According to PBEsol ΔSCF on r2SCAN+rVV10 geometries, an N atom (bonded to 2 C and Si) of intact adsorbed SiMe2(NMe2)2 on clean GaAs(110) slab (surface coverage 0.74 nm⁻²) (remark: its lab check passed, but had no case like this) has a N 1s core ionization energy (relative to the vacuum level of the surface with no adsorbate, calibrated using one experimental peak) of 403.93 eV. At the PBEsol level, an ordered alloy with Sn substituting for 1 of 16 Mo atoms in molybdenum in Im3̄m (neutral Mo₁₅Sn supercell, space group Pm-3m, uniaxial tension along [100], transverse stresses relaxed) (remark: not checked against measurements; earlier instabilities weren't tested) shows an ideal tensile strength (ITS, first local maximum in true stress) of 22.8 GPa, a critical engineering strain εc at peak tensile stress of 12.5 % and an ideal tensile strength change (σ_alloy − σ_host)/σ_host of -24.4 %. At the harmonic transition-state theory on r2SCAN+rVV10//rev-vdW-DF2 level, the reaction MoN(PF3)* → MoN* + PF3* on Mo/N-terminated β-Mo2N(001) (remark: the same calculation in rev-vdW-DF2 missed its lab check on barriers; a ligand is bound by another atom than usual; no saddle was found on the path) shows a log10 of the forward rate constant in s⁻¹ at 200 °C of 7.4, a log10 of the forward rate constant in s⁻¹ at 300 °C of 8.6 and a log10 of the forward rate constant in s⁻¹ at 400 °C of 9.4. According to RPBE, H migration along the hcp Ru (101̄3)[12̄10] symmetric tilt GB (remark: the same calculation in r2SCAN missed its lab check) has a segregation energy referenced to the solute's lowest-energy site in bulk Ru (negative values favor segregation) of -0.22 eV.